{"formula": "NiBi2", "sg": "No. 12", "xc": "HISS", "theoretical bandgap energy [eV]": 0.00}
{"formula": "Hf2VTiN4", "sg": "Pmm2", "case": "on the lattice of Hf2ZrTiN4", "xc": "HSE", "theoretical bandgap energy [eV]": 0.00}
{"formula": "In6PSb5", "sg": "C222", "case": "at 0.5 GPa", "xc": "GGA-PBEsol", "theoretical bandgap energy [eV]": 0.00}
{"formula": "Ruddlesden-Popper Ba2ZrO4", "sg": "No. 139", "case": "at 3 GPa", "xc": "B3LYP", "theoretical bandgap energy [eV]": 5.01}